Calculated properties

Within DD-PBE0 on HSE06 geometries, vanadium at the Si position adjacent to H in an interstitial position in 4H-carborundum (4H polytype, charge +1, spin 1/2, on the quasi-cubic site of Si, about C1 symmetry, nucleus: V with 1 H at 1.85 Å, 4 C at 1.89 to 2.19 Å and 3 Si at 2.55 to 2.62 Å, part of the defect and with the most spin) (remark: transition-metal guests' couplings missed their lab check; the orbital term is left out, and may be large) is found to have an isotropic part of the ⁵¹V A tensor of -102 MHz and a ⁵¹V anisotropic hyperfine coupling constant b (A<sub>∥</sub> = A<sub>iso</sub> + 2b) of -85.0 MHz.